{"compound": "MgZnO2", "space_group": "P3m1", "system": "2 + 2 superlattice", "method": "r²SCAN", "Tr(κL)/3 at 300 K [W/mK]": 34.15, "κL (⊥ c, 300 K) [W/mK]": 40.94, "lattice thermal conductivity parallel to c (300 K) [W/mK]": 20.57, "average lattice thermal conductivity of the isotopically pure crystal at 300 K [W/mK]": 36.73}